Formula; Space group; Functional; Bulk modulus [GPa]
Hg2SSe; P3m1; DFT (LDA); 64